First-principles data

r2SCAN predicts that trigonal Al2EuGe2 in P-3m1 has a log moment slope with log volume of 0.01 and a hydrostatic bulk modulus of 62.6 GPa.